Calculated properties

r2SCAN predicts that an O atom (bonded to 2 In, 1 Ga and 1 Zn; 3.49 Å from the defect) at an O vacancy holding one H (charge +1; as H on metal; the missing O was bonded to 2 In and 1 Ga; nearest metals In at 1.8 Å, In at 2.2 Å, Ga at 2.8 Å, In at 3.2 Å and In at 3.6 Å) in amorphous mixed oxide of indium, gallium and zinc in the atomic proportions 10:1:1 (remark: such values missed their lab check; a learned potential made the glass) has a ¹⁷O quadrupolar coupling constant C_Q of 3.77 MHz and an asymmetry parameter η of the electric field gradient tensor of 0.51. LAK on r²SCAN geometries predicts that an O atom (bonded to 4 In; 2.65 Å from the defect) at interstitial H (charge -1; as H on metal; nearest metals In at 1.8 Å, In at 1.9 Å, In at 2.9 Å, In at 3.0 Å and Ga at 3.7 Å) in amorphous InGaO_x (In/Ga = 2/1) (remark: such values missed their lab check; a learned potential made the glass; usually not the lowest form at this charge) has a ¹⁷O quadrupolar coupling constant C_Q of -2.03 MHz. HSE06 on r²SCAN geometries gives an O atom (bonded to 3 In and 1 Ga; 3.06 Å from the defect) at interstitial H (charge -1; as H on metal; nearest metals Ga at 1.7 Å, In at 1.9 Å, Ga at 3.1 Å, Ga at 3.2 Å and In at 3.2 Å) in amorphous InGaO_x (In/Ga = 1/2) (remark: such values missed their lab check; a learned potential made the glass; usually not the lowest form at this charge; includes a lasting rearrangement of the glass) a ¹⁷O quadrupolar coupling constant C_Q of -1.08 MHz. HSE06 on r²SCAN geometries gives an O atom (bonded to 3 Ga at 1.84 to 1.88 Å) in Ga₂O₃ (amorphous) (sample 7, generated by quenching, no defect introduced) (remark: such values missed their lab check; a learned potential made the glass) a ¹⁷O quadrupolar coupling constant C_Q of 5.90 MHz. r2SCAN predicts that an O atom (bonded to 1 In, 1 Ga and 1 Zn at 1.82 to 2.07 Å) (the lower in coupling of 2 such) in a-InGaZnO₄ model prepared by cooling at 3 K/ps (sample 6, generated by quenching, no defect introduced) (remark: such values missed their lab check; a learned potential made the glass) has a ¹⁷O quadrupolar coupling constant C_Q of 4.71 MHz and an asymmetry parameter η of the electric field gradient tensor of 0.21. LAK on r²SCAN geometries gives an O atom (bonded to 1 In and 3 Ga; to 3 Ga without the defect; 3.43 Å from the defect) at interstitial H (charge +1; as a hydroxyl; nearest metals Zn at 2.5 Å, Ga at 2.6 Å, In at 2.6 Å, Ga at 2.8 Å and Ga at 2.8 Å) in amorphous mixed oxide of indium, gallium and zinc in the atomic proportions 1:4:1 (remark: such values missed their lab check; a learned potential made the glass; includes a lasting rearrangement of the glass) a ¹⁷O quadrupolar coupling constant C_Q of 3.20 MHz. r2SCAN predicts that an O atom (bonded to 4 Zn; 2.90 Å from the defect) at an O vacancy holding one H (charge -1; as H on metal; the missing O was bonded to 1 In, 1 Ga and 2 Zn; nearest metals In at 2.0 Å, Zn at 2.0 Å, Zn at 2.1 Å, Ga at 2.2 Å and Zn at 3.4 Å) in amorphous In-Ga-Zn oxide (In:Ga:Zn = 1:1:2) (remark: such values missed their lab check; a learned potential made the glass; metals trap two of the electrons, and in HSE06 such forms are almost never as stable as charge +1) has a ¹⁷O quadrupolar coupling constant C_Q of 2.68 MHz and an asymmetry parameter η of the electric field gradient tensor of 0.60. HSE06 on r²SCAN geometries predicts that an O atom (bonded to 4 Zn; 3.48 Å from the defect) at interstitial H (charge +1; as a hydroxyl; nearest metals Zn at 2.5 Å, Zn at 2.5 Å, Zn at 2.6 Å, Zn at 2.8 Å and Zn at 2.9 Å) in amorphous GaZnO_x (Ga/Zn = 1/5) (remark: such values missed their lab check; a learned potential made the glass; includes a lasting rearrangement of the glass) has a ¹⁷O quadrupolar coupling constant C_Q of 2.32 MHz. HSE06 on r²SCAN geometries predicts that an O atom (bonded to 3 In; 3.58 Å from the defect) at an O vacancy holding two H (charge +2; as one H on metal and a hydroxyl; the missing O was bonded to 3 In and 1 Zn; nearest metals In at 2.1 Å, In at 2.2 Å, Zn at 2.7 Å, In at 2.7 Å and Zn at 2.9 Å) in amorphous mixed oxide of indium, gallium and zinc in the atomic proportions 3:1:1 (remark: such values missed their lab check; a learned potential made the glass) has a ¹⁷O quadrupolar coupling constant C_Q of 2.77 MHz. LAK on r²SCAN geometries predicts that an O atom (bonded to 4 In; 2.48 Å from the defect) at an O vacancy (charge +2; the missing O was bonded to 4 In; nearest metals In at 2.2 Å, In at 2.4 Å, In at 2.7 Å, In at 2.7 Å and In at 3.3 Å) in amorphous InGaO_x (In/Ga = 3/1) (remark: such values missed their lab check; a learned potential made the glass; includes a lasting rearrangement of the glass) has a ¹⁷O quadrupolar coupling constant C_Q of 1.48 MHz. r2SCAN predicts that an O atom (bonded to 3 Ga; 3.10 Å from the defect) at an O vacancy holding one H (charge +1; as H on metal; the missing O was bonded to 3 Ga; nearest metals Ga at 1.8 Å, Ga at 1.8 Å, Ga at 3.3 Å, Ga at 3.4 Å and Ga at 3.4 Å) in amorphous mixed oxide of indium, gallium and zinc in the atomic proportions 1:3:2 (remark: such values missed their lab check; a learned potential made the glass) has a ¹⁷O quadrupolar coupling constant C_Q of -5.37 MHz and an asymmetry parameter η of the electric field gradient tensor of 0.65. HSE06 on r²SCAN geometries predicts that an O atom (bonded to 3 In; 3.89 Å from the defect) at an O vacancy holding two H (charge 0; as two H on metals; the missing O was bonded to 3 In; nearest metals In at 2.0 Å, In at 2.3 Å, In at 2.5 Å, Zn at 2.9 Å and In at 3.4 Å) in amorphous InZnO_x (In/Zn = 5/1) (remark: such values missed their lab check; a learned potential made the glass) has a ¹⁷O quadrupolar coupling constant C_Q of 5.67 MHz.